Calculated properties

With DFT-HSE06, we obtain for a neutral Ag vacancy defect (Vac_Ag) in Ag2 Au5 (space group P-1, #2) (28-atom cell, Ag-rich) (remark: doubtful: it includes the strain energy of another functional's geometry) a formation energy of 0.84 eV. Calculations on a neutral Te interstitial (Te_i) in Pb2 Se1 Sn1 Te2 (space group P3m1, #156) (24-atom cell, from the pure elements) with DFT (LDA) (remark: doubtful: it includes the strain energy of another functional's geometry) yield a formation energy of 2.04 eV. With DFT-PBEsol, we obtain for a neutral W vacancy defect (Vac_W) in Mo3 Nb2 W1 (space group Cmmm, #65) (36-atom cell, from the pure elements) a formation energy of 4.53 eV. With DFT-PBEsol, we obtain for a neutral P antisite on the Ga site (P_Ga) (site 2 of 4) in Al4 As3 Ga4 P5 (space group Pmm2, #25) (32-atom cell, from the pure elements) a formation energy of 2.32 eV. Calculations on a neutral Ge vacancy defect (Vac_Ge) in Ca2 Cu3 Ge1 (space group P6_3/mmc, #194) (36-atom cell, from the pure elements) with DFT-HSE06 (remark: doubtful: it includes the strain energy of another functional's geometry) yield a formation energy of 2.43 eV. Calculations on a neutral S interstitial in KAgCdS2 (space group P2/c) (30-atom cell, from the pure elements) with DFT-r2SCAN yield a formation energy of 0.65 eV. Calculations on neutral interstitial N (N_i) in Hf3 Sc1 Te8 (space group C2/m, #12) (24-atom cell, from the pure elements) with rev-vdW-DF2 yield a formation energy of 0.19 eV. With rev-vdW-DF2, we obtain for a neutral Bi-on-Ag antisite (4-fold site) in Ba2YAg3Bi4 (space group P-4m2) (30-atom cell, from the pure elements) (remark: doubtful: it includes the strain energy of another functional's geometry) a formation energy of -0.05 eV. Calculations on neutral interstitial C (C_i) in Ca2 La2 Ru1 (space group P4/mmm, #123) (30-atom cell, from the pure elements) with DFT-PBEsol yield a formation energy of -0.12 eV. Calculations on a neutral Cu antisite on the Pd site (Cu_Pd) (site 5 of 5) in Cu1 Pd14 Ta1 (space group P4/mmm, #123) (32-atom cell, from the pure elements) with AM05 (remark: doubtful: it includes the strain energy of another functional's geometry) yield a formation energy of 0.12 eV. With DFT-PBEsol, we obtain for a neutral Cl antisite on the Br site (Cl_Br) in Br1 Cl3 Cs4 (space group I4/mmm, #139) (32-atom cell, from the pure elements) a formation energy of -0.28 eV. Calculations on neutral interstitial O (O_i) in Al1 As1 Ga6 Sb6 (space group R3m, #160) (42-atom cell, from the pure elements) with DFT (LDA) (remark: doubtful: it includes the strain energy of another functional's geometry) yield a formation energy of -2.97 eV. With DFT-HSE06, we obtain for a neutral Hg vacancy defect (Vac_Hg) in Cd1 Hg1 Se1 Te1 (space group R3m, #160) (28-atom cell, from the pure elements) (remark: doubtful: it includes the strain energy of another functional's geometry) a formation energy of 2.74 eV. Calculations on neutral interstitial O (O_i) in Al3 Pt1 Ti2 (space group Imma, #74) (24-atom cell, from the pure elements) with DFT-r2SCAN yield a formation energy of -2.52 eV. Calculations on a neutral Al vacancy defect (Vac_Al) (site 2 of 3) in Al6 Co2 Ni3 Ru1 (space group I4mm, #107) (24-atom cell, from the pure elements) with PET-OMat-S (machine-learned potential) yield a formation energy of 2.71 eV. With SevenNet-l3i5 (machine-learned potential), we obtain for a neutral Zr vacancy in ZrTiO4 (space group I41md) (36-atom cell, from the pure elements) a formation energy of 15.12 eV.